We ran DFT (PBEsol) on O substituting for F (site 5 of 6) in NaAgF2 (space group Pm) (16.7% O) and found that its unit cell dimension a is 5.710 angstrom, its cell parameter along the b axis is 3.201 angstrom, its c-axis lattice parameter is 8.744 angstrom, its avg. dopant–NN distance (6 neighbors) is 2.325 angstrom and its ΔV/V (per-atom volumes) is -0.764 %.

When the (001) surface of PtPdTe4 (space group P21/c) (10.0 Å film) is calculated with DFT (PBEsol), the mean NN distance is 2.679 angstrom, the distance between the top and bottom atomic planes of the slab is 8.347 angstrom and the minimum interatomic distance is 2.643 angstrom.

When 3R-LaCuO$_{2}$(11$\bar{2}$0) (5.8 Å film) is calculated with r2SCAN meta-GGA, the electron affinity is 1.4 eV.

When SnSiO$_{4}$ (space group C2) is calculated with SevenNet-0 (machine-learned potential), the elastic-constant Debye temperature T$_{D}$ is 305.2 K.

We ran r2SCAN+D3(BJ) on a neutral Ga-site vacancy (VGa) in 3C-gallium phosphide (32-atom cell) (remark: doubtful: the moment doesn't fit the electron count, so bands are partly filled on this k-mesh) and found that its net spin magnetic moment per cell is 1.889 Bohr magnetons and its largest on-site spin moment is 0.199 Bohr magnetons.

When In$_{6}$As$_{5}$P (space group Cm) is calculated with DFT (PBE) (remark: doubtful), the arithmetic mean of the Voigt and Reuss shear moduli is 21.76 GPa, the polycrystalline Young's modulus (Hill) is 57.05 GPa, the Voigt-Reuss-Hill Poisson ratio ν$_{VRH}$ is 0.310, the empirical-model Hv is 3.286 GPa, the isotropic aggregate V$_{P}$ is 3.898 km/s and the transverse elastic wave velocity in the polycrystal is 2.043 km/s.

We ran DFT (PBE) on SnSi$_{2}$ (space group P3m1) and found that its unit cell dimension a is 4.148 angstrom and its c-axis lattice parameter is 10.18 angstrom.

We ran DFT (PBE) on the (11-20) surface of MgZnO2 (space group R-3m) (7.6 Å film) and found that its electron affinity is 3.8 eV.

We ran DFT (PBEsol) on PdNiGe$_{2}$(100) (space group Pmn2$_{1}$) (7.0 Å film) and found that its electronic DOS in a window of about ±0.2 eV centered on the Fermi energy is 0.460 states/eV per atom.

As measured, ZnSe (F-43m) has an electron affinity of 3.9 eV. When hexagonal zinc selenide(11$\bar{2}$0) (6.1 Å film) is calculated with r2SCAN meta-GGA, the electron affinity is 3.4 eV.

We ran LDA+U on W2CrMoO12 (space group Cm) (remark: doubtful) and found that its hole conductivity effective mass (directional harmonic mean) is 1.689 m_0.

When substitutional Mg on the In site (MgIn) (site 1 of 2) in In$_{2}$AlP$_{3}$ (space group P3m1) (1 in 8) is calculated with DFT (PBEsol), the calculated maximum gap around the Fermi energy is 1.234 eV and the calculated HOMO-LUMO energy gap ΔE$_{HL}$ is 0.000 eV.

We ran HSE06 hybrid DFT on a neutral Zr-on-Hf antisite (ZrHf) in Hf$_{2}$ZrTiO$_{8}$ (space group P$\bar{4}$2m) (24-atom cell) and found that its calculated maximum gap around the Fermi energy is 5.145 eV and its calculated HOMO-LUMO energy gap ΔE$_{HL}$ is 5.145 eV.

We ran r2SCAN meta-GGA on substitutional P on the S site (PS) (next to 1 Cd and 3 Mg) in MgCdS$_{2}$ (space group P3m1) (1 in 18) and found that its net spin magnetic moment per cell is 0.998 Bohr magnetons and its largest on-site spin moment is 0.286 Bohr magnetons.

When the (110) surface of 3C-SiC (space group F-43m) (4.6 Å film, hydrogen-capped) is calculated with PBE0@PBE, the electron affinity is 1.9 eV.

When fluorite-type cobalt disilicide(111) (space group Fm$\bar{3}$m) (9.2 Å film) is calculated with DFT (PBEsol), the mean NN distance is 2.287 angstrom, the distance between the top and bottom atomic planes of the slab is 7.592 angstrom and the minimum interatomic distance is 2.272 angstrom.

We ran DFT (PBEsol) on PdPt$_{3}$Se$_{4}$S$_{4}$ (space group P$\bar{1}$) and found that its mean bond length at the Pt site for 4-fold coordination is 2.366 angstrom.

When Ta$_{4}$V (space group Fmmm) is calculated with MACE-MPA-0 (machine-learned potential), the frequency of the lowest Γ-point optical mode (negative values denote imaginary frequencies) is 48.85 cm⁻¹.

When a (0001) film of Ti3In (about 7 Å thick, with Sn for the outermost In) is calculated with DFT (PBE), the electronic DOS in a window of about ±0.2 eV centered on the Fermi energy is 1.268 states/eV per atom, the DOS spin polarization near E$_{F}$ is -4.89 % and the largest on-site spin moment is 0.785 Bohr magnetons.

When the (11$\bar{2}$0) face of potassium bismuth sulfide (KBiS$_{2}$) (space group R$\bar{3}$m) (10.4 Å film) is calculated with r2SCAN meta-GGA, the mean NN distance is 2.812 angstrom, the distance between the top and bottom atomic planes of the slab is 8.719 angstrom and the minimum interatomic distance is 2.615 angstrom.

We ran r2SCAN meta-GGA on substitutional O on the N site (ON) (next to 4 Al and 2 Sc) in Sc$_{3}$Al$_{2}$N$_{5}$ (space group I4/mmm) (10% O) (remark: doubtful) and found that its net spin magnetic moment per cell is 0.052 Bohr magnetons and its largest on-site spin moment is 0.010 Bohr magnetons.

In the lab, TiSi2 (Fddd) shows a work function of 3.95 eV. When the (001) surface of C54 TiSi2 (space group Fddd) (6.4 Å film) is calculated with DFT (PBE), the work function Φ is 3.8 eV.

We ran vdW-DF-C09 on an ultrathin sheet of Hf$_{2}$Se$_{3}$Te (space group Cm) (2 layers) (remark: doubtful) and found that its electronic DOS in a window of about ±0.2 eV centered on the Fermi energy is 0.096 states/eV per atom.

When a neutral B interstitial ($\mathrm{B_{i}}$) in alpha-titanium (36-atom cell) is calculated with r2SCAN+rVV10, the electronic DOS in a window of about ±0.4 eV centered on the Fermi energy is 1.022 states/eV per atom.